Calculated properties

Within r2SCAN+rVV10 with HSE06 band edges, a Cd vacancy in AgCd2InS4 (space group I-42m) (remark: further charges may be stable) is found to have a (2−/1−) charge transition level above the VBM of 0.93 eV and a (2−/1−) charge transition level below the CBM of 0.83 eV. Within r2SCAN, a dilute Cu solute in Co8RhS8 (space group Fm-3m) (remark: it replaces Co; with a chemical potential of 0.0 eV for the replaced atom) is found to have an enthalpy of dissolution of the solute from its elemental form of 0.48 eV. Within HSE06, a Zn–Ga defect pair (Zn_Ga–Ga_As) in ZB gallium monoarsenide (remark: another spin is within 0.1 eV) is found to have a net spin moment at charge +1 of 2 Bohr magnetons. Within r2SCAN, Y3CoAlS7 (space group P6_3) is found to have a nearest-neighbour bond length d(Al–S) of 2.23 angstrom, a nearest-neighbour bond length d(Co–S) of 2.44 angstrom and a nearest-neighbour bond length d(Y–S) of 2.75 angstrom. Within r2SCAN+U, the (001) surface of CaMoO3 (space group P21/c) (ending in 2 O over Ca) is found to have an occupied surface-state energy referenced to the valence band top of 0.15 eV and a mean in-plane tensile surface stress of 0.3 N/m. A (101)-oriented surface of ordered Mg0.5Cd0.5SiP2 (space group I-4) (a half-occupied layer of P termination above Mg, from the bulk band edges) was studied in r2SCAN, where its ionization potential (IP) equals 5.13 eV. F replacing O in In7GeIrO8 (space group F-43m) (Wyckoff 16e, x = 0.6, y = 0.6, z = 0.6) was studied in HSE06, where its (0/1+) charge transition level above the VBM equals 1.38 eV and its donor ionization energy (0/1+) equals 0.00 eV. Nd replacing Ag in α-silver gallate (chemical potentials set by the host's decomposition products) was studied in r2SCAN with HSE06 band edges (remark: further charges may be stable), where its defect formation energy ΔHD,q (q = +2, EF = EV) equals 2.34 eV, its defect formation energy ΔHD,q (q = +1, EF = EV) equals 4.18 eV and its defect formation energy ΔHD,q (q = 0, EF = EV) equals 6.16 eV.